First-principles data

| Crystal | Space group | Method | Shear modulus [GPa] | Young's modulus [GPa] |
|---|---|---|---|---|
| tetragonal Na₃CdOF₃ | P4/mmm | DFT (r2SCAN) | 40 | 103 |
| trigonal MgWMoN₄H₂ | P3m1 | r²SCAN+rVV10 | 108 | 255 |